Computed values

bare Mo(110) versus amorphous TiO2 with 4.1 OH per nm², initial uptake of bis(ethylbenzene)molybdenum with no inhibitor, precursor at 10 Pa
functional: transition-state theory on r²SCAN+rVV10 (no better than guessing on published processes)
remark: this method missed its lab check on sticking probabilities; first steps on ideal surfaces, not a film's selectivity; one patch of a glass that a learned potential made; this approach missed its lab check on selectivity; uptake on Mo(110) may be too high; uptake on TiO2 may be too low
log10(R_Mo(110)/R_TiO₂) for uptake at 150 °C: 0.0

L12 Al₃Sc Σ5 (210)[001] STGB containing Ti substituted for Al, 0.89 solute atoms per nm²
functional: PBEsol
remark: the functionals differ on the solute's moment
magnetic moment of the Ti solute: 0.39 Bohr magnetons

m-hafnium(IV) oxide, C_O defect, charge +4, at a 3-fold site of O, C1 symmetry
functional: HSE06 at r²SCAN's lattice
average distance between the defect C atom and 2 neighboring O atoms: 1.304 angstrom

Cl-adsorbed Si-terminated CoSi₂(111) surface of the fluorite phase, 1 Cl atom per cell, cut with its top layer 0.77 Å above the next (Co) layer, 147 Å² surface cell
functional: r2SCAN
mean Co-Cl nearest-neighbour distance for bonds between added atoms and the substrate: 2.41 angstrom
mean Si-Cl nearest-neighbour distance for bonds between added atoms and the substrate: 2.16 angstrom

non-crystalline In–Ga–Zn oxide with [In]:[Ga]:[Zn] = 1:1:4, Zn atom (neighbours O at 1.91, 1.91 and 1.99 Å; nearest metal Zn at 2.91 Å; 3.92 Å from the defect) at an O vacancy (charge +2; the missing O was bonded to 2 In, 1 Ga and 1 Zn; nearest metals In at 1.9 Å, Zn at 2.0 Å, Ga at 2.4 Å, In at 2.6 Å and Zn at 3.2 Å)
functional: LAK on r²SCAN geometries
remark: such values missed their lab check; a learned potential made the glass
⁶⁷Zn quadrupolar coupling constant C_Q: 44.8 MHz
electric-field-gradient (EFG) asymmetry η: 0.51

bare C54-TiSi2(001), intact adsorbed SiHMe3, coverage 0.64 per nm²
functional: r²SCAN on r²SCAN+rVV10 geometries
remark: the thin slab distorts; the surface is metastable, as it has a lower form; at best metastable, as a reacted form is lower
Φ_(surface+adsorbate): 3.34 eV

h-BN (P63/mmc), Ag on B's site
functional: r²SCAN+rVV10
Bader charge of the Ag atom in charge state -2: 0.54 e

CCN(ads) → C2(ads) + N(ads) on Si-terminated TaSi₂(101̄2)
functional: harmonic transition-state theory on r²SCAN+rVV10//rev-vdW-DF2
remark: the same calculation in rev-vdW-DF2 missed its lab check on barriers; the surface itself rearranges
log10 of the rate constant of the forward reaction in s⁻¹ at 200 °C: -0.7
log10 of the rate constant of the forward reaction in s⁻¹ at 300 °C: 1.6
log10 of the rate constant of the forward reaction in s⁻¹ at 400 °C: 3.3
lg(k_rev/s⁻¹) at 300 °C, site-normalised, unit coverages: 0.0

acid dissociation [Pb(C₂H₃N₃)(H₂O)₅]²⁺ ⇌ [Pb(C₂H₂N₃)(H₂O)₃]⁺ + 2 H₂O + H⁺ in water, ligand, in any protonation state: 1,2,4-triazole
functional: LC-ωPBE-D3(BJ)/SMD//B3LYP-D4 with no outer waters and a literature proton hydration energy
remark: the same calculation in ωB97M-V/SMD missed its lab check; the method's mean absolute error on like measurements is 4.1 log units
acid dissociation exponent at 25 °C: 5.0

monoclinic (P21/c) Hf0.5Zr0.5O2 with Al on 6.25% of the cation sites and Ta on 6.25% of the cation sites, stress-free, one quasi-random Hf14Zr14Al2Ta2O64 cell
functional: HSE06 on r²SCAN+rVV10 geometries
remark: not checked against measurements
computed Eg (counting any defect levels): 5.14 eV

bare TiN(100), reaction MoCl5 → MoCl5* (between the inhibitors) at a full inhibitor layer of benzotriazole (bound by benzotriazole → C6H4N3* + ½ H2; 5.0 per nm²), less one molecule per cell,, 1.78 nm² cell, gas at 10 Pa
functional: transition-state theory on r²SCAN+rVV10
remark: not checked against measurements; from a constrained structure, not a true saddle; the top may be a constrained point on the way into the layer; with estimated vibrations
log10 of the reverse rate constant in s⁻¹ at 400 °C: -2.0

the gas-phase dissociative electron attachment e⁻ + InMe(NEt2) → InMe + NEt2⁻
functional: r²SCAN-D4//ωB97X-D3(BJ)
remark: not checked against measurements
thermochemical reaction threshold ΔE(0 K): 0.45 eV

amorphous Si₃N₄ with surface densities of 4.3 NH₂ and 4.3 NH per nm², reaction C5H7O2* + H2O → Hacac + OH* at a full inhibitor layer of acetylacetone (enol) (bound by Hacac + NH2* → C5H7O2* + NH3; 3.4 per nm²), 1.16 nm² cell
functional: HSE06-D3(BJ)//r²SCAN+rVV10
remark: r2SCAN+rVV10 missed its lab check on layers' densities and losses; a higher saddle may lie on the way; its edge-sharing tetrahedra may be unusually reactive; one patch of a glass that a learned potential made; the slab has a lower form
activation barrier from the adsorbed state: 1.01 eV
apparent barrier (transition state vs. separated reactants): 0.65 eV

gas-phase ion-pair formation e⁻ + CoCl2(SMe2) → CoCl2⁻ + Me2S⁺ + e⁻
functional: r²SCAN-D4//ωB97X-D3(BJ)
remark: not checked against measurements
thermochemical reaction threshold ΔE(0 K): 6.94 eV

gaseous PtOCl2, name: dichlorooxoplatinum
functional: binary-encounter-Bethe (BEB) theory on Hartree-Fock orbitals with an ωB97M-V threshold
remark: not checked against measurements; its ionization threshold is unsure; Hartree-Fock's electronic state may differ from DFT's; a ground state's spin is unsure
maximum total ionisation cross section by electron impact: 11.6 Å²
electron energy at the ionization cross section maximum: 81 eV

gaseous Rh(OMe), name: methoxorhodium
functional: r²SCAN-D4//ωB97X-D3(BJ)
remark: not checked against measurements; a ground state's spin is unsure; not a one-electron transition, so may not be a spectrum's first strong band
anion vertical detachment energy: 1.21 eV

amorphous oxide of Ga and Zn in the atomic ratio 2:1, O vacancy holding one H (charge 0; as H on metal; the missing O was bonded to 3 Ga; nearest metals Ga at 1.6 Å, Ga at 2.1 Å, Ga at 2.1 Å, Zn at 3.4 Å and Ga at 3.5 Å)
functional: HSE06
remark: not checked against measurements; a learned potential made the glass
Eq − ½(E_(q−1) + E_(q+1)) (> 0: charge state q never stable): 0.74 eV

Ru(0001) with adsorbed Ru(CO)₃
functional: rev-vdW-DF2
shortest bond between an Ru atom of the adsorbate and an Ru atom of the surface: 2.50 angstrom
nearest surface Ru distance from adsorbate C: 2.00 angstrom
length of the Ru–O bond in the adsorbed state: 2.14 angstrom
longest carbon-oxygen bond length in the adsorbate: 1.26 angstrom
longest ruthenium-carbon bond length in the adsorbate: 2.03 angstrom

gaseous Ge(OH)(acac), name: (acetylacetonato)(hydroxo)germanium
functional: ωB97X-D3(BJ)
shortest Ge–O bond length (central atom to ligand): 1.817 angstrom
maximum Ge–O distance (central atom to ligand): 1.962 angstrom
minimum O-Ge-O angle: 88 degrees
maximum bond angle θ(O-Ge-O): 91 degrees

the gas-phase dissociation MoH⁻ → Mo + H⁻
functional: ωB97M-V//ωB97X-D3(BJ)
remark: not checked against measurements; a ground state's spin is unsure
dissociation energy D_0: 2.13 eV

gaseous MnI(CO), name: carbonyliodomanganese
functional: ωB97M-V without VV10//ωB97X-D3(BJ)
remark: not checked against measurements
mean static electronic polarizability ⟨α⟩: 15.0 Å^3

rutile MgF2 (P42/mnm), P on F's site
functional: r²SCAN with HSE06 band edges
remark: a further charge may be stable
most positive stable charge state: 4 e
lowest stable charge state q: -2 e

bixbyite diindium trioxide, Fᵢ-N_O, charge -1, spin 1/2, about C1 symmetry, nucleus: In with 5 O at 2.14 to 2.29 Å and 1 N at 2.18 Å, 2.18 Å from the atom with the most spin
functional: PBEsol on HSE06 geometries
remark: a lower, rearranged state exists; the sign means little, as η is near 1
¹¹⁵In nuclear quadrupole coupling constant: 85.6 MHz

amorphous InGaZnO₄ quenched at 270 K/ps, O atom (bonded to 2 Ga and 2 Zn; 3.60 Å from the defect) at interstitial H (charge -1; as a hydroxyl; nearest metals Zn at 2.5 Å, In at 2.5 Å, In at 2.7 Å, Zn at 2.7 Å and Zn at 2.8 Å)
functional: r2SCAN
remark: not checked against measurements; a learned potential made the glass; the structure isn't a minimum in HSE06; it may ionize in a larger cell; metals trap two of the electrons, and in HSE06 such forms are almost never as stable as charge +1; includes a lasting rearrangement of the glass; without the cell's charged background, about 0.2 eV higher per unit of positive charge; with the core hole its sign may differ
O 1s XPS binding energy shift (initial-state approximation) referenced to the mean of all O sites in the defect-free film: 0.55 eV
O 1s binding energy shift without final-state effects, relative to the same atom in the absence of the defect: 0.16 eV

unsupported 6-cation-layer ZrO₂ (100) slab cleaved from the monoclinic P21/c phase, with 2 NH3 taken up on each face per 28 Å² cell
functional: r²SCAN+rVV10
remark: not checked against measurements; sensitive to the arrangement of H; the k-mesh can miss a band edge
bulk-referenced electron affinity (average of the two surfaces): 0.35 eV

single Mo adatom on Al-substituted W(110) (Al in 1/4 of the top layer)
functional: transition-state theory on RPBE with r²SCAN+rVV10's prefactor
remark: not checked against measurements; the added element's arrangement is assumed
hopping rate per path in the easiest direction at 25 °C: 1.7e-13 s⁻¹
hopping rate per path in the easiest direction at 100 °C: 2.2e-08 s⁻¹
hopping rate per path in the easiest direction at 250 °C: 0.014 s⁻¹
hopping rate per path in the easiest direction at 400 °C: 23 s⁻¹

Si (elemental silicon), Hᵢ defect, charge 0, spin 1/2, about D3d symmetry, nucleus: H with 2 Si at 1.62 Å, part of the defect, 1.62 Å from the atom with the most spin
functional: DD-PBE0 on HSE06 geometries
remark: this charge is never the stable one; probably depends on the cell's size
¹H Fermi contact coupling: -30.8 MHz
¹H anisotropic hyperfine constant b (A∥ = a + 2b): 9.20 MHz
atomic spin population (Voronoi partitioning): 0.059 electrons

polar dissociation of an isolated CCl₂I molecule to CCl₂⁺ and I⁻ by electron impact
functional: r²SCAN-D4//ωB97X-D3(BJ)
remark: not checked against measurements
thermochemical reaction threshold ΔE(0 K): 7.72 eV

Ge_In-H complex near the amorphous Al₂O₃/bixbyite In₂O₃(001) interface, 3.7 Å into the bixbyite In2O3 from interface 1
functional: HISS
remark: one site in one model; shallow levels aren't counted
charge state stable throughout the bixbyite In₂O₃ bandgap: 2 e

calcium-doped ZrO₂ in the polar Pca2_1 phase, Ca on 9.38% of cation sites with compensating V_O on 4.69% of O sites, stress-free, one quasi-random Zr29Ca3O61 cell, single domain, axis 1 the long one and 3 along the polarization as counted from fluorite
functional: HSE06
remark: not checked against measurements; the polar phase is strongly distorted
elastic constant C44: 50 GPa
elastic constant C55: 43 GPa
elastic constant C66: 66 GPa

gaseous InI, name: indium monoiodide
functional: binary-encounter-Bethe (BEB) theory on Hartree-Fock orbitals with an ωB97M-V threshold
remark: not checked against measurements
maximum total ionisation cross section by electron impact: 10.1 Å²
electron energy at the ionization cross section maximum: 54 eV

the gas-phase reaction SnF4(C2H4) → SnF4 + C2H4
functional: a collision-limit estimate on r²SCAN-D4//PBE0-D3(BJ)
remark: not checked against measurements; a ligand is only loosely held
log10 k∞ (s⁻¹), upper bound, 200 °C: 12.1
log10 k∞ (s⁻¹), upper bound, 300 °C: 12.8